Computed values

Crystal; Space group; Method; Re εr at 633 nm wavelength; Im(ε) at 633 nm
AlHf2; #194; DFT-r2SCAN; 3.2; 17
Pd6WV; #187; DFT-r2SCAN; 1.5; 33
La3Se2S; #164; r2SCAN+rVV10; -2.1; 2.3
wurtzite BiIn; -; r2SCAN+rVV10; 19; 19
Zn2Pt; #63; DFT-r2SCAN; -8.3; 12
AuVNb6; #65; DFT-r2SCAN; -11; 26
Sc2NiRh; Fm-3m; DFT-r2SCAN; -3.2; 8.4
Sn3CoSc; #65; DFT-r2SCAN; 6.1; 23
RhOsSc2; #225; DFT-r2SCAN; -5.5; 11
Al2InY6; #71; DFT-r2SCAN; -4.2; 15
TaSe3; #11; r2SCAN+rVV10; 3.2; 5.6
ZnPt4La2As3; #115; DFT-r2SCAN; 4.1; 16
ZnCu8Ca3; #160; DFT-r2SCAN; -9.2; 12
RhNiVNb; #47; DFT-r2SCAN; -5.5; 30
Tm5Si3C; #193; DFT-r2SCAN; 6.5; 13
GaVTiC; #164; DFT-r2SCAN; 6.7; 23